Calculated properties

Formula; Space group; Method; Electrons per atom (filled shells, Ba 5p); Band centre from the valence band top (filled shells, Ba 5p) [eV]; Electrons per atom (filled shells, Al 3p); Electrons per atom (filled shells, P 3p); Band centre from the valence band top (filled shells, P 3p) [eV]
Ba3Al2P4; Pnma; r2SCAN+rVV10; 6.0; -13.10; 1.9; 4.5; -1.71